{"compound": "reduced-density amorphous InGaZnO₄ (ρ = 5.24 g cm⁻³)", "system": "Zn atom (bonded to 3 O; to 4 O without the defect; 2.66 Å from the defect) at an O vacancy (charge 0; the missing O was bonded to 1 In and 3 Zn; nearest metals Zn at 1.8 Å, In at 1.9 Å, Zn at 2.3 Å and Zn at 2.7 Å)", "method": "HSE06 on r2SCAN geometries", "remark": "such values missed their lab check; a learned potential made the glass", "⁶⁷Zn quadrupole coupling constant (C_Q) [MHz]": 60.7}